First-principles data

Compound, Space group, Method, Calculated band gap [eV]
LiGdS2, "I41/amd, #141", DFT-r2SCAN, 2.5
TaIrZn, "P63/mmc, #194", DFT-PBE, 0.0